Computed values

We ran DFT-PBEsol on trigonal TiSn₂SiO₈ in P3m1 and found that its a-axis length is 5.875 Å, its lattice constant c is 9.763 Å, its mass density is 2.511 g cm⁻³, its average nearest-neighbor distance is 1.738 Å, its minimum first-shell distance around Ti is 1.774 Å and its longest center-to-vertex distance in the Ti coordination polyhedron is 1.805 Å.
We ran DFT-PBEsol on monoclinic Ag₂PbSnS₄ in C2/m (under uniaxial strain of -1.6% in the [100] direction) and found that its a-axis length is 12.28 Å, its b-axis length is 3.893 Å, its lattice constant c is 6.845 Å, its mass density is 6.926 g cm⁻³, its average nearest-neighbor distance is 2.666 Å and its minimum first-shell distance around Ag is 2.619 Å.
When GePb3C3Sn in Pm (-1% biaxial strain in the (100) plane) is calculated with DFT-PBEsol, the a-axis length is 6.839 Å, the b-axis length is 3.731 Å, the lattice constant c is 6.775 Å, the mass density is 8.626 g cm⁻³, the average nearest-neighbor distance is 2.297 Å and the minimum first-shell distance around Pb is 2.255 Å.
We ran DFT-PBE on TaNbSe5 in Cm (-3% uniaxial strain along [001]) and found that its a-axis length is 10.14 Å, its b-axis length is 8.654 Å, its lattice constant c is 6.493 Å, its mass density is 5.127 g cm⁻³, its average nearest-neighbor distance is 2.401 Å and its minimum first-shell distance around Ta is 2.356 Å.